Task: estimate the rev-vdW-DF2 result for Mg2Ge3ZnO6 (space group Pm).
Answer: onset of the high-absorption region (α ≥ 10/μm) 2.008 eV, power reflection coefficient at 589 nm 25.10 %, index of refraction at 589 nm 2.807, k at 589 nm 0.706, index of refraction at 193 nm 1.837 and k at 193 nm 1.425

Q: What does PBEsol+D3(BJ) give for C₆H₃Cl₃ (space group C2/c) (under biaxial strain of -1.6% in the (001) plane)?
A: The calculated band gap is 3.70 eV.

Q: What does SevenNet-0 (machine-learned potential) give for Pb₂ZnNSb (space group P2₁/m)?
A: The formation enthalpy is 0.18 eV/atom.

Task: estimate the r2SCAN+D3(BJ) result for BiSeCl (space group P2₁/m).
Answer: volume 30.0 Å3/atom

Task: estimate the DFT-PBEsol result for V₃Si₅Ge (space group C2).
Answer: DOS near EF (about ±0.2 eV) 0.590 states/eV per atom, GH 150.2 GPa, Young's modulus E in the Hill approximation 353.0 GPa, Poisson's ratio (Voigt–Reuss–Hill average) 0.175, polycrystalline longitudinal sound velocity 8.480 km/s and polycrystalline shear wave velocity 5.322 km/s

Task: estimate the DFT-PBEsol result for Ba2FeTaO6 (space group Fm-3m) (spins parallel).
Answer: max. atomic spin moment ms 3.985 μB

Q: What does DFT-PBEsol give for KTl2TaSe4 (space group I-42m)?
A: The formation enthalpy is -0.70 eV/atom.

Task: estimate the DFT-r2SCAN result for RuIr₈ (space group I4/mmm).
Answer: volume 14.2 Å3/atom

Task: estimate the MACE-MPA-0 (machine-learned potential) result for HgZn6Te7 (space group R3m).
Answer: K0 44 GPa

Q: What does MGGAC give for CuAgAs₂O₄ (space group P1)?
A: The calculated direct band gap is 2.486 eV.

Task: estimate the BLYP result for Ag₄CuAl₅ (space group P4/mmm) (constrained to the Rh₄CuAl₅ lattice).
Answer: DOS near EF (about ±0.2 eV) 0.305 states/eV per atom

Q: What does MACE-MPA-0 (machine-learned potential) give for InBiS₂ (space group R3̄m)?
A: The volume is 26.0 Å3/atom.

Task: estimate the GAM result for PbSn₄Te₅ (space group C2/m) (remark: doubtful: it includes the strain energy of another functional's geometry).
Answer: formation enthalpy -0.16 eV/atom

Q: What does OFR2 give for Ni₅GaAs (space group P4/mmm)?
A: The DOS near EF (about ±0.2 eV) is 0.228 states/eV per atom.

Q: What does PET-OMat-S (machine-learned potential) give for LaKSeTe (space group R3m)?
A: The volume is 36.2 Å3/atom.

Task: estimate the vdW-DF-cx result for ZnMn₂CrO₆ (space group R3).
Answer: max. atomic spin moment ms 3.096 μB

Q: What does DFT-r2SCAN give for Zr₄C₂SO (space group R3̄m)?
A: The mass density is 6.428 g/cm³, the average nearest-neighbor distance ⟨dNN⟩ is 2.361 Å, the lattice constant a is 3.366 Å, the lattice parameter c is 34.51 Å and the average nearest-neighbor distance at the 6-coordinate S site is 2.694 Å.

Task: estimate the r2SCAN+D3(BJ) result for KOsOCl4 (space group C2/m) (+1.6% uniaxial strain along [010], other dimensions held) (remark: doubtful: the k-mesh, or the interpolation on it, may be too coarse).
Answer: max. atomic spin moment ms 0.673 μB

Q: What does DFT-PBEsol give for ZrNbSiGe (space group Pmmm) (under biaxial strain of +1% in the (100) plane)?
A: The volume is 17.1 Å3/atom.

Task: estimate the vdW-DF2 result for Zr₂NiSi₃ (space group Fmmm).
Answer: DOS near EF (about ±0.4 eV) 0.318 states/eV per atom

Q: What does HISS give for Sc2ZrNiCu2Ga3 (space group Imm2)?
A: The DOS near EF (about ±0.4 eV) is 0.308 states/eV per atom.

Task: estimate the r2SCAN+D3(BJ) result for hexagonal GaTe (at a pressure of 6 GPa).
Answer: relative volume change -13.56 %

Q: What does MACE-MPA-0 (machine-learned potential) give for LaAu₂Zn₂ (space group I4/mmm)?
A: The K0 is 77 GPa.

Q: What does DFT (LDA) give for Pb₂ZnS₃ (space group Immm)?
A: The wavenumber of the lowest-lying optical phonon at the Brillouin zone centre (negative if imaginary) is -132.5 cm⁻¹.